With DFT (PBEsol), we obtain for TaW (P4/nmm, no. 129) an average volume per atom of 16.6 Å^3/atom. Calculations on TiGeO4 (I-4m2, no. 119) (-2.4% biaxial strain in the (001) plane) with PET-OMAD-S+D3(BJ) (machine-learned potential) yield an average volume per atom of 10.7 Å^3/atom. With r2SCAN meta-GGA, we obtain for MgAl2Si2 (P-3m1, no. 164) an average volume per atom of 19.1 Å^3/atom. With DFT (PBEsol), we obtain for InGaAlP3 (Cc, no. 9) an average volume per atom of 21.8 Å^3/atom.